* the reaction Ir(CH2CHCH2)* → Ir(CH2CHCH)* + H* on Si-terminated IrSi(011) (axes b < a < c) precovered with 2.5 Cl per nm², 1.57 nm² cell: harmonic transition-state theory on optB88-vdW//rev-vdW-DF2 (remark: the same calculation in rev-vdW-DF2 missed its lab check on clean surfaces' barriers; the barrier may be too low, as DFT didn't follow the whole path) log10 of the forward rate constant in s⁻¹ (200 °C) -5.3, log10 of the forward rate constant in s⁻¹ (300 °C) -1.9, log10 of the forward rate constant in s⁻¹ (400 °C) 0.4, log10 of the backward rate constant in s⁻¹ (300 °C, per site at unit coverages) 4.3
* Ge-O bond breaking by HF$_{2}$⁻(aq) in GeO$_{2}$ modeled as a Ge(OH)$_{3}$-OGe(OH)$_{3}$ cluster, 1 extra explicit H2O, 1 M etchant, associative mechanism: ωB97M-V/SMD//B3LYP-D4 (remark: this method missed its lab check; with so few waters the barrier may be far off) gas-phase electronic part of the Gibbs energy barrier at 25 °C -0.1 kJ/mol, continuum solvation part of the Gibbs energy barrier at 25 °C 18.3 kJ/mol, zero-point part of the Gibbs energy barrier at 25 °C 2.7 kJ/mol, thermal enthalpy part of the Gibbs energy barrier at 25 °C -1.4 kJ/mol, entropic (-TΔS) part of the Gibbs energy barrier at 25 °C 2.2 kJ/mol
* WSe$_{2}$ (2H polytype, P63/mmc) containing 6.7×10²⁰ Ti atoms per cm³ on 4.17% of its W lattice sites, layered bulk, ordered neutral dopant array, undoped-host r2SCAN+rVV10 cell, -6m2 site: r2SCAN+rVV10 (remark: not checked against measurements) mean nearest-neighbor distance of Ti 2.537 Å, displacement of Ti from the lattice site 0.00 Å, mean nearest-neighbor distance of the replaced atom in the undoped host 2.533 Å
* single W adatom on a coherently strained Ru bilayer on a substrate of Pt(111): r2SCAN+rVV10 (remark: the program warned about an electronic state; the added element's arrangement is assumed) distance to the nearest Ru atom (at its lowest site) 2.35 Å, height above the clean surface's outermost atom (at its lowest site) 1.58 Å, Bader charge (at its lowest site) 0.47 e, magnitude of its Hirshfeld spin moment (at its lowest site) 0.00 μB
* AbC–AccA-stacked antiparallel van der Waals heterobilayer of GaSe-type AlSe on HfSe$_{2}$, stacking sequence read from the bottom up, capital letters denote anions, lattice-matched by strain: rev-vdW-DF2 (remark: not checked against measurements) valence band maximum relative to the vacuum above -5.625 eV, conduction band minimum relative to the vacuum above -5.101 eV
* Ti/C co-substituted B1-Al$_{0.67}$Sc$_{0.33}$N (Ti on 8.33% of cation sites, C on 8.33% of anion sites), zero stress, one Al$_{28}$Sc$_{16}$Ti$_{4}$C$_{4}$N$_{44}$ special quasirandom structure (SQS): r2SCAN+rVV10 effective coordination number of Al 5.8, mean bond length of Al 2.082 Å, effective coordination number of Sc 5.9, mean bond length of Sc 2.171 Å, effective coordination number of Ti 5.6, mean bond length of Ti 2.092 Å
* an SnS-type monolayer of SnSiSeTe (Si and Se above, Sn and Te below), in a form with the polar displacement turned along the zigzag axis, on the polar form's lattice: r2SCAN+rVV10 (remark: not checked against measurements; the gap closes away from the polar form, so it's sensitive to the k-mesh) energy relative to the polar form 710.81 meV per 4-atom cell
* Rh in place of one Pd atom 1.9 Å below the Pd(100) surface: RPBE on rescaled rev-vdW-DF2 geometries (remark: the same calculation in rev-vdW-DF2 missed its lab check on pure metals) substitution energy (Rh taken from solid Rh, Pd returned to solid Pd) 0.27 eV, segregation energy (from the like site 3.9 Å deep, negative if this site is favored) 0.01 eV
* A-lanthanum sesquioxide, vanadium-for-La substitution, spin magnetic moments of 1 and 2 μB in charge states +1 and 0, respectively: DD-r2SCAN (remark: such values missed their lab check) vertical emission energy if radiative (electron capture at charge +1) 1.29 eV, vertical photoionization energy (electron release from charge 0) 4.22 eV
* stannic sulfide (#164), 1T, tensile strain along [0001] with all other stresses allowed to relax: r2SCAN+rVV10 strain energy (at 1% tensile strain) 0.2 meV/atom, strain energy (at 2.5% tensile strain) 1.0 meV/atom, strain energy (at 5% tensile strain) 3.8 meV/atom, strain energy (at 7.5% tensile strain) 7.5 meV/atom, strain energy (at 8.8% tensile strain) 9.6 meV/atom, strain energy (at 9.4% tensile strain) 10.7 meV/atom
* hydroxylated α-Al$_{2}$O$_{3}$(1$\bar{1}$02) with 4.1 μ1-OH and 4.1 μ-OH per nm², etch step *Al + *OH + HCl(g) → *Al-Cl + H2O(g) (HCl turning OH into H2O), cell area 1.22 nm²: rev-vdW-DF2//r2SCAN+rVV10 (remark: not checked against measurements; a better way to the gas may need less; no saddle was found) overall barrier (largest rise from any state to a later one, desorption included) 1.49 eV
* surface reaction Al(CH$_{3}$)$_{2}$Cl$_{2}$* → Al(CH$_{3}$)$_{2}$Cl* + Cl* on aluminum-terminated D023-ZrAl$_{3}$(110): harmonic transition-state theory on optB88-vdW//rev-vdW-DF2 (remark: the same calculation in rev-vdW-DF2 missed its lab check on barriers) log10 of the forward rate constant in s⁻¹ (200 °C) 7.3, log10 of the forward rate constant in s⁻¹ (300 °C) 8.2, log10 of the forward rate constant in s⁻¹ (400 °C) 8.8, log10 of the backward rate constant in s⁻¹ (300 °C, per site at unit coverages) 6.8
* monoclinic hafnium(IV) oxide, Zr-for-Hf substitution paired with the O vacancy (Zr$_\text{Hf}$–V$_\text{O}$), O site (4 × Hf, 2.14–2.25 Å), q = -2: r2SCAN (remark: the ground state's spin is unsure; the vacancy's electrons may be shared out unevenly) Bader charge of O (one atom 2.9 Å from the defect's centre) -1.36 e, Bader charge of O (mean over 2 atoms 3.1 Å from the defect's centre) -1.29 e, Bader charge of O (mean over 2 atoms 3.2 Å from the defect's centre) -1.38 e, Bader charge of O (one atom 3.4 Å from the defect's centre) -1.31 e, Bader charge of O (one atom 3.8 Å from the defect's centre) -1.31 e, Bader charge of Hf (one atom 3.8 Å from the defect's centre) 2.62 e
* indium gallium oxide (amorphous, 3 In per 1 Ga), O atom (bonded to 3 In and 1 Ga; 2.76 Å from the defect) at an O vacancy (charge 0; the missing O was bonded to 2 In and 2 Ga; nearest metals Ga at 1.5 Å, Ga at 1.7 Å, In at 2.5 Å, In at 2.7 Å and In at 3.6 Å): r2SCAN (remark: not checked against measurements; a learned potential made the glass; with the core hole its sign may differ) initial-state O 1s binding-energy shift (relative to its element's mean in the defect-free film) 0.48 eV, initial-state O 1s binding-energy shift (relative to the same atom without the defect) -0.07 eV
* pristine W(100), one impact of a neutral 25 eV He atom, incidence along the surface normal, impact parameters of 1.45 Å and 1.70 Å with respect to two first-layer W atoms, surface temperature 0 K, depth counted downward from the top host atom: r2SCAN molecular dynamics (remark: one trajectory, not a mean) distance from the projectile to its nearest atom (at 0.4 fs) 3.49 Å, distance from the projectile to its nearest atom (at 2.3 fs) 2.91 Å, distance from the projectile to its nearest atom (at 4.1 fs) 2.37 Å, distance from the projectile to its nearest atom (at 6 fs) 1.90 Å, distance from the projectile to its nearest atom (at 8 fs) 1.57 Å, distance from the projectile to its nearest atom (at 10.1 fs) 1.51 Å
* wurtzite GaN (P63mc), Ca on Ga's site next to Mg on Ga's site, in its lowest form at each charge: DD-r2SCAN (remark: the pair may not be bound; not checked against measurements) relaxation volume (charge -2, Fermi level at the valence band top) 14.6 Å³, relaxation volume (charge -2, Fermi level at the conduction band bottom) 2.6 Å³, slope of the formation energy with tensile biaxial strain in the (001) plane (charge -2, Fermi level at the valence band top) -300 meV/%, slope of the formation energy with tensile strain under uniaxial stress along [100] (charge -2, Fermi level at the valence band top, minimum over orientations) -102 meV/%, slope of the formation energy with tensile strain under uniaxial stress along [100] (charge -2, Fermi level at the valence band top, maximum over orientations) -100 meV/%